Task: estimate the r2SCAN+SOC result for the palladium silver fluoride PdAgF4 (P21/c) (remark: doubtful: a missing or small moment may come from starting with too little spin, or none).
Answer: near-Fermi-level density of states (DOS, window half-width ≈ 0.4 eV) 0.351 states/eV per atom

Task: estimate the PBEsol result for the (11-20) surface plane of potassium rhodium fluoride KRhF6 (R-3m) (11.3 Å thick layer).
Answer: near-Fermi-level density of states (DOS, window half-width ≈ 0.2 eV) 0.900 states/eV per atom, spin polarization near the Fermi level -100 % and highest spin moment of any atom 0.941 Bohr magnetons

Task: estimate the PBEsol result for a (110) film of KNa2Sb (about 8 Å thick, with Ag for the outermost Na).
Answer: calculated band-gap energy 0.0 eV

Q: What does r2SCAN give for a neutral ruthenium-on-aluminum antisite (Ru_Al) in ZrRuAl intermetallic (Cmcm) (supercell of 36 atoms)?
A: The mean radial displacement of the defect's first coordination shell (positive outward) is -0.008 Å and the largest host-atom relaxation distance is 0.122 Å.

Task: estimate the BEEF-vdW result for neutral interstitial carbon (C_i) in silver lead oxide Ag5Pb2O6 (P-31m) (vs. pure elements, 26 atoms/cell) (remark: doubtful: it includes the strain energy of another functional's geometry).
Answer: E_form 1.8 eV

Q: What does PBEsol give for the (010) surface of SrCaO4 (C2/m) (4.7 Å film)?
A: The surface energy σ is 0.6 J/m2.

Task: estimate the PBEsol+DMFT result for the calcium platinum nickel nitride Ca2PtNiN (P4/mmm).
Answer: largest persistent d-electron local moment in the paramagnet 0.169 Bohr magnetons and largest instantaneous d-electron local moment 0.958 Bohr magnetons

Task: estimate the r2SCAN+D3(BJ) result for CaAlAsO (P63mc).
Answer: electron effective mass 0.32 mₑ